DFT results

r2SCAN+D3(BJ)-ATM+SOC run on Mo2TiWS8 (space group No. 25), neutral molybdenum vacancy defect (site 1 of 2), 24-atom cell, chemical potentials of the pure elements (remark: doubtful: it includes the strain energy of another functional's geometry) finished: defect formation energy = 6.86 eV
optPBE-vdW run on PtRhYSi2 (space group No. 119), neutral rhodium vacancy defect, 25-atom cell, chemical potentials of the pure elements (remark: doubtful: it includes the strain energy of another functional's geometry) finished: defect formation energy = 1.53 eV
DFT-r2SCAN run on Al8Pt (space group No. 139), neutral aluminum vacancy defect (next to 11 Al and 1 Pt), 27-atom supercell, Al-rich conditions (remark: doubtful) finished: defect formation energy = 0.81 eV
MACE-MPA-0 (machine-learned potential) run on Ga6AlPAs6 (space group R3m), neutral Cu interstitial, 42-atom cell, from the pure elements finished: defect formation energy = 1.33 eV
DFT-r2SCAN run on FeCo3Ga2 (space group P4/mmm) (remark: doubtful) finished: formation energy = -0.22 eV/atom
DFT-r2SCAN run on ordered PdPtSi0.5Ge0.5 (space group No. 74) finished: mean atomic volume = 15.5 Å³ per atom
DFT-PBEsol run on HfMnMgSe4 (space group No. 74), neutral hafnium vacancy defect, supercell size: 28 atoms finished: mean outward relaxation of the nearest neighbours around the defect = 0.004 Å, largest displacement magnitude among host-lattice atoms = 0.332 Å
DFT-HSE06 run on (001)-oriented Ag2SrGeS4 surface (space group No. 23), thickness t = 7.6 Å finished: computed minimum direct energy gap = 2.632 eV
DFT (LDA) run on Ga2STe2 (space group Imm2) finished: computed band gap = 1.30 eV
SCAN+rVV10 run on Zn3GeSb4 (space group No. 121), neutral zinc vacancy defect (site 1 of 2), 32-atom cell, chemical potentials of the pure elements (remark: doubtful: it includes the strain energy of another functional's geometry) finished: defect formation energy = 1.59 eV
DFT-HSE06 run on NbInS2, (11-20) film, about 8 Å thick, with Sb for the outermost Nb finished: computed band gap = 0.00 eV
DFT-r2SCAN run on (001)-oriented Sn2Sr5 surface (space group No. 15), thickness t = 12.6 Å finished: D(E) averaged from about 0.2 eV below to about 0.2 eV above EF = 0.731 states/eV per atom
DFT (LDA) run on (100)-oriented AgYS2 surface (space group No. 5), thickness t = 16.6 Å (remark: doubtful: it includes the strain energy of another functional's geometry) finished: surface energy per unit area = 0.65 J/m^2
DFT-PBEsol run on 1T-CrTe2 (space group No. 164), two-dimensional crystal, 1 monolayer finished: computed band gap = 0.00 eV
DFT-PBEsol run on Heusler Fe2MnGe finished: D(E) averaged from about 0.2 eV below to about 0.2 eV above EF = 1.010 states/eV per atom, mean carrier speed at the Fermi energy = 1.406 10⁵ m/s, spin polarization near EF = 94.65 %, maximum site-projected spin moment = 2.519 μB
rev-vdW-DF2 run on (110)-oriented Zn2AuTi surface (space group No. 216), thickness t = 8.8 Å finished: D(E) averaged from about 0.2 eV below to about 0.2 eV above EF = 0.621 states/eV per atom